transition-state theory on r2SCAN+rVV10 (no better than guessing on published processes) run on clean ruthenium (0001) versus OH-terminated amorphous SiO2 (4.1 OH/nm²), initial uptake of (2,4-dimethylpentadienyl)(ethylcyclopentadienyl)ruthenium after the inhibitor aniline (100 Pa; a layer with a one-molecule gap in each cell wherever it stays), precursor at 10 Pa (remark: this method missed its lab check on sticking probabilities; first steps on ideal surfaces, not a film's selectivity; one patch of a glass that a learned potential made; the limits are for a further step that takes 1 s or no time; the slab has a lower form; this approach missed its lab check on selectivity; uptake on Ru(0001) may be too high; uptake on SiO2 is rough) finished: lower limit of log10 r_uptake(Ru(0001)) − log10 r_uptake(SiO2) at 150 °C = 0.0, log10(uptake rate on Ru(0001) / uptake rate on SiO2) at 150 °C, upper limit = 7.8